triclinic BaAs$_2$Te$_2$Se$_6$(110) (space group P-1, No. 2), 8.6 Å film by HSE06 hybrid DFT => surface energy 0.1 J/m²
tetragonal VTiGe (space group P4/nmm, No. 129), Sn$_{\mathrm{Ge}}$, 1 in 8 by DFT (PBEsol) => density of states within about 0.4 eV of the Fermi level 0.622 states/eV per atom
rhombohedral PtFe$_3$N (space group R-3m, No. 166), P$_{\mathrm{N}}$, 1 in 7 by HISS => net spin moment of the cell 66.11 μB, largest spin moment on one atom 3.132 μB
trigonal ordered MgS$_{0.5}$Te$_{0.5}$ (space group P3m1, No. 156) by r2SCAN meta-GGA => bulk modulus 46 GPa
hexagonal Al$_2$SrAs$_2$ (space group P6$_3$/mmc, No. 194), Vac$_{\mathrm{Al}}^{×}$, 40-atom cell, from the pure elements by DFT (PBEsol) (remark: doubtful) => formation energy 2.5 eV
Ga6NP5 (space group P3m1), neutral Ga vacancy (site 2 of 6), 48-atom cell, from the pure elements by PBEsol+D3(BJ) (remark: doubtful: it includes the strain energy of another functional's geometry) => formation energy 4.0 eV
brownmillerite-type Al$_2$Ca$_2$O$_5$, Co$_{\mathrm{Ca}}$, 1 in 8 by PBEsol+DMFT => largest lasting moment of a d shell in the paramagnet 2.911 μB, largest instantaneous moment of a d shell 2.928 μB
Nb2Pd (space group I4/mcm) by BEEF-vdW (remark: doubtful: it includes the strain energy of another functional's geometry) => formation energy 0.0 eV per atom
rhombohedral Zn$_3$RuCa$_2$ (space group R-3m, No. 166), Zr$_{\mathrm{Ca}}$, 1 in 8 by r2SCAN+rVV10+SOC => substitution energy -0.1 eV
cubic PtIr$_3$Hf$_{12}$ (space group Fm-3, No. 202) by r2SCAN-L (remark: doubtful: it includes the strain energy of another functional's geometry) => formation energy -0.4 eV per atom
monoclinic HfTaS₃Se (space group Pm, monoclinic), two-dimensional (2D) nanosheet, N = 2 layers by optB88-vdW => computed band gap 0.0 eV
cubic NiRh$_2$Ge(110) (space group Fm-3m, No. 225), 4.2 Å film by SOGGA (remark: doubtful: it includes the strain energy of another functional's geometry) => surface energy 2.1 J/m²
tetragonal La$_2$O (space group P4/mmm, No. 123), H$_{\mathrm{i}}^{×}$, 24-atom cell, La-rich by DFT (PBEsol) => formation energy -0.8 eV
Co2B (space group I4/mcm), Re substituting for Co, 1 in 16 by PBEsol+DMFT => largest lasting moment of a d shell in the paramagnet 0.594 μB, largest instantaneous moment of a d shell 1.532 μB
tetragonal Pt$_4$RhTa$_5$(110) (space group P4/mmm, No. 123), 7.9 Å film by r2SCAN+SOC (remark: doubtful: it includes the strain energy of another functional's geometry) => surface energy 2.8 J/m²
ordered Hf$_{0.8}$Zr$_{0.2}$S$_{0.8}$Se$_{1.2}$, Sb$_{\mathrm{Se}}$ (site 4 of 6) in a sheet, 8.33% Sb by DFT (PBEsol) (remark: doubtful) => work function 5.4 eV
gamma-MnO2 (space group C2/m), (001) surface, 15.0 Å film by DFT (PBEsol) (remark: not the ground state) => ionization potential 6.7 eV
tetragonal NbRbAsO$_5$Cl(100) (space group P4/nmm, No. 129), 13.4 Å film by MACE-MPA-0 (machine-learned potential) => surface energy 0.4 J/m²
monoclinic SnGe$_4$O$_9$ (space group C2, No. 5), Sn$_{\mathrm{i}}^{×}$, 28-atom cell by DD-r2SCANH => computed gap between filled and empty levels 1.209 eV
HfRh6Sn (space group P4/mmm), Bi substituting for Sn, 1 in 4 by r2SCAN+SOC => density of states within about 0.4 eV of the Fermi level 0.795 states/eV per atom
rhombohedral Bi$_2$Te$_3$ (space group R-3m, No. 166), two-dimensional (2D) nanosheet, 2 layers by HSE06 hybrid DFT => computed smallest direct gap 1.033 eV [experiment: bulk Bi2Te3 (R-3m): smallest direct gap = 0.18 eV]
La3Ni2Si3 (space group Cmcm), (001) surface, 7.6 Å film by DFT-LDA (remark: doubtful: it includes the strain energy of another functional's geometry) => surface energy 1.5 J/m²
tetragonal NbCs$_2$SeCl$_5$(100) (space group I4mm, No. 107), 3.6 Å film by HSE06 hybrid DFT => electron affinity 3.8 eV
tetragonal FeGe$_2$ (space group I4/mcm, No. 140), Ni$_{\mathrm{Ge}}$, 1 in 16 by r2SCAN meta-GGA => density of states within about 0.4 eV of the Fermi level 0.448 states/eV per atom, spin polarisation near the Fermi level -18.23 %, net spin moment of the cell 13.64 μB, largest spin moment on one atom 2.009 μB